Calculated properties

DD-PBE0 gives As substituting for Si at the Σ3 (111)[1-10] symmetric tilt grain boundary in diamond-cubic Si (charge state +1, one solute atom per 1.16 nm²) (remark: not checked against measurements; no finite-size charge correction) a segregation energy from a substitutional site in bulk Si (negative if bound) (most stable site) of -0.02 eV.